{"formula": "InGaZnO4", "sg": "P2/m", "case": "P on O's site, with its cations ordered, on the O site with 3 In + 1 Zn neighbours at a mean 2.12 Å, net spin 1 μB at charge +6 and 0 μB at charge +5", "xc": "DFT-r2SCAN", "remark": "it has rearranged away from the named sites; one charge is never the lowest (negative U); an unsure charge correction; one charge would lose its carrier to a band", "configuration coordinate displacement ΔQ for the +6/+5 transition [amu^½ Å]": 4.51, "largest atomic displacement between the +6 and +5 charge states [Å]": 0.41}
{"formula": "α-quartz SiO2", "sg": "P3_221", "case": "complex of germanium replacing silicon and nitrogen replacing oxygen (GeSi–NO), charge 0, spin 1/2, about C1 symmetry, nucleus: O with 2 Si at 1.61 Å, 2.67 Å from the atom with the most spin", "xc": "DFT-HSE06", "atomic p spin population ρp (PAW sphere) [electrons]": 0.031}